[PBE0@PBE] Cd2S2SeZn (space group I-4m2): calculated E_gap = 2.74 eV
[PBE0] Li2Na2SeTe (space group R3m), Zn substituting for Na (next to 6 Li, 1 Se and 3 Te), 12.5% Zn (remark: doubtful): total spin moment ms of the cell = 0.000 Bohr magnetons, maximum site-projected spin moment = 0.000 Bohr magnetons
[r²SCAN+rVV10] C3GeSi4 (space group P-43m), P substituting for Ge, 1 in 4: D(E) averaged from about 0.4 eV below to about 0.4 eV above EF = 0.042 states/eV per atom
[GGA-PBEsol] R8 germanium(11-20), 17.3 Å film, hydrogen-capped (remark: doubtful): D(E) averaged from about 0.2 eV below to about 0.2 eV above EF = 0.039 states/eV per atom
[r²SCAN] AuSi3Sr (space group I4mm), Pd substituting for Au, under +0.75% of biaxial strain in the (001) plane (on the ordered crystal's own axes), 1 in 9: D(E) averaged from about 0.4 eV below to about 0.4 eV above EF = 0.249 states/eV per atom
[GGA-PBEsol] Cu2GaO4Sc (space group P-3m1), Ti substituting for Ga, 1 in 4 (remark: doubtful: it includes the strain energy of another functional's geometry): substitution energy E_sub = -2.12 eV
[HSE03] BeZn3S3Se (space group P3m1), (11-20) surface, 7.5 Å film: calculated E_gap = 3.62 eV
[GGA-PBEsol] BiSbSeTe2, neutral Te monovacancy (site 3 of 4) in a sheet, 20-atom cell (remark: doubtful): electron affinity χ = 4.43 eV